DFT results

Ca₄PdS₆ (R3̄c, No. 167) was studied in mBJ, where its electron effective mass m* equals 0.37 m_0.

LiGaC4N4 (P-43m) was studied in HSE06, where its electron effective mass m* equals 2.00 m_0.

Within PBEsol, 2H-YCuO2 (P63/mmc) (-3% biaxial strain in the (0001) plane) is found to have an electron effective mass m* of 0.68 m_0.

CuGaSi2O6 (R3) was studied in PBEsol, where its electron effective mass m* equals 0.36 m_0.

Bi2SO5 (P1) (at 7.5 GPa) was studied in r2SCAN, where its electron effective mass m* equals 0.53 m_0.

Within GAM, C₆Br₄O₆Ru₂ (C2/m, No. 12) (remark: doubtful) is found to have an electron effective mass m* of 3.87 m_0.

In experiments on unstrained As2Te3 (C2/m), the electron mass is 0.36 m_e (300 K). Within r2SCAN+D3(BJ), alpha-As₂Te₃ (C2/m, No. 12) ([001] axis strained uniaxially by +3%) is found to have an electron effective mass m* of 0.12 m_0.

C₃H₃BrN₂O₃ (P2₁/m, No. 11) ((001) in-plane biaxial strain of +1%) was studied in r2SCAN+D3(BJ) (remark: doubtful), where its electron effective mass m* equals 4.89 m_0.